Simulation summary

NaAuAl<sub>2</sub>Se<sub>4</sub> [I-4] | HSE (remark: doubtful: it includes the strain energy of another functional's geometry) | excess enthalpy over a mechanical mixture of I-42d NaAlSe<sub>2</sub> and I-42d AuAlSe<sub>2</sub> 14.14 meV atom⁻¹